At the PBE0 level, LuHgF5 [C2/c, No. 15] (remark: without LO-TO splitting) shows a top zone-centre optical mode of 584 cm-1.
At the r²SCAN level, gadolinium metaborate [P-6c2, No. 188] (remark: without LO-TO splitting) shows a top zone-centre optical mode of 1533 cm-1.
At the r²SCAN level, KBaTiNbO6 [R3m, No. 160] (remark: without LO-TO splitting) shows a top zone-centre optical mode of 839 cm-1.
According to r2SCAN+U, MnTiGeO5 [P-1, No. 2] (remark: without LO-TO splitting) has a top zone-centre optical mode of 839 cm-1.
At the r²SCAN level, CaMg5Ta2O2N6 [Pm, No. 6] (remark: without LO-TO splitting) shows a top zone-centre optical mode of 792 cm-1.
According to r²SCAN, Ac2MgO4 [I4/mmm, No. 139] (remark: without LO-TO splitting) has a top zone-centre optical mode of 666 cm-1.
According to PBE0, NaScTi2O6 [Pmc21] (remark: without LO-TO splitting) has a top zone-centre optical mode of 840 cm-1.
According to r2SCAN+rVV10, InSbSe3 [Pnma, No. 62] (remark: without LO-TO splitting) has a top zone-centre optical mode of 223 cm-1.
At the r²SCAN level, Al2CTe [Pna21] (remark: without LO-TO splitting) shows a top zone-centre optical mode of 717 cm-1.
At the HSE06+D3 level, GeSbSe2F [C2/m, No. 12] (remark: without LO-TO splitting) shows a top zone-centre optical mode of 372 cm-1.
At the r²SCAN level, orthorhombic perovskite strontium hafnate [Pnma, No. 62] (remark: without LO-TO splitting) shows a top zone-centre optical mode of 814 cm-1.
According to r2SCAN+U, TiV2O7 [C2, No. 5] (remark: without LO-TO splitting) has a top zone-centre optical mode of 1073 cm-1.